{"compound": "ZnBeSi2P4", "space_group": "I-4, No. 82", "method": "r2SCAN", "largest principal value of the r2SCAN BTE lattice thermal conductivity tensor at 300 K [W m-1 K-1]": 40.48}
{"compound": "CsW2NO2F14", "space_group": "P-1, No. 2", "system": "(1-10) surface", "method": "r2SCAN+rVV10", "E_vac − E_VBM [eV]": 9.43}
{"compound": "β-ruthenium tetraphosphide", "space_group": "P-1, No. 2", "system": "temperature: 600, bands: hse06, carriers: holes, doping: 19", "method": "strained cells' stresses (r2SCAN)", "P-wave modulus M as provided to AMSET [GPa]": 312}
{"compound": "PdSn3O8", "space_group": "Cmmm", "method": "HSE06", "calculated smallest direct gap [eV]": 2.44, "calculated band gap in the presence of spin-orbit coupling [eV]": 2.44, "crystal density [g/cm3]": 7.03, "decomposition energy (negative if stable) [meV per atom]": 51}